Simulation summary

compound; symmetry; case; functional; remark; result
α-cristobalite SiO₂(101) with 4.9 Q3 silanols (single Si-OH) per nm²; -; reaction O-H* + CrO2Cl2 → O-CrO2Cl* + HCl (first ligand exchange), 1.63 nm² surface cell; r²SCAN+rVV10; not checked against measurements; "ΔE_ads before reaction (negative if bound) -0.44 eV; ΔE_rxn from the separated reactants to the separated products -0.04 eV; reaction energy from separated reactants to adsorbed products, before desorption -0.25 eV; energy needed to release the adsorbed product into the gas phase 0.21 eV"
clean monoclinic HfO₂(1̄11) slab; -; Cl atom (bonded to Hf of the surface) of the adsorbed product of the step TiCl3* → TiCl2* + Cl* (earlier: TiCl4 dissociates at its bond to Cl), surface coverage 0.76 nm⁻²; r²SCAN on r²SCAN+rVV10 geometries; the product may have lower forms; "net Bader charge of the chlorine atom in the ground state -0.69 e; final-state partial charge on Cl from Bader analysis, including the charge of the core hole 0.04 e; extra electrons in the adsorbate's Bader volumes with the core hole relative to the ground state (overestimate of charge transfer) 0.20"
otherwise clean Si(001)-2×1 with in-plane strain ε∥ = +3.0%; -; "reaction SiH2Cl* → SiH2* + Cl* (decomposition of an adsorbed fragment; the group's Cl moves to a surface Si atom that is three or more bonds from its site, and its Si atom bonds to a surface Si atom that is two bonds from its site) at the two atoms of one dimer (Si-SiH2Cl and Si-Cl), 2.51 nm² surface cell"; r²SCAN+rVV10; "a bare dimer is flat rather than buckled in some state; on this stretched face a flat dimer may be lower; the reference surface relaxed to a lower form"; change in activation barrier due to zero-point energy -0.03 eV
monoclinic ZrO₂; P2₁/c, no. 14; defect pair of substitutional nitrogen on the oxygen site and substitutional carbon on the oxygen site, charge +2, spin 1/2, on the O site with 3 Zr at a mean 2.09 Å and the O site with 3 Zr at a mean 2.09 Å, about C1 symmetry, nucleus: N with 1 C at 1.23 Å and 3 Zr at 2.28 to 2.66 Å, part of the defect, 1.23 Å from the atom with the most spin; r²SCAN on HSE06 geometries; -; "CQ(¹⁴N) 2.18 MHz; net unpaired spin inside the atomic Voronoi polyhedron 0.196 electrons"
alpha-Al₂O₃; R3̄c, no. 167; defect pair of the oxygen self-interstitial and substitutional hafnium on the aluminum site, charge 0, spin 1/2, about C1 symmetry, nucleus: O with 4 Al at 1.86 to 1.98 Å, 2.27 Å from the atom with the most spin; PBEsol on HSE06 geometries; this charge is never the stable one; "¹⁷O A_iso -20.7 MHz; anisotropic ¹⁷O hyperfine coupling constant b (A∥ = a + 2b) -7.82 MHz; CQ(¹⁷O) 1.87 MHz; net unpaired spin inside the atomic Voronoi polyhedron 0.046 electrons"
CH3CHI adsorbed on Ru(0001) precovered with 1.3 dmpd per nm²; -; 1.59 nm² cell, dmpd: 2,4-dimethylpentadienyl; rev-vdW-DF2; -; "minimum bond length from adsorbed-species carbon to surface ruthenium 2.09 Å; minimum bond length from adsorbed-species iodine to surface ruthenium 2.71 Å; longest C-H bond length in the adsorbate 1.11 Å; r(C–C) within the adsorbate 1.51 Å; C–I bond length in the adsorbate 2.29 Å"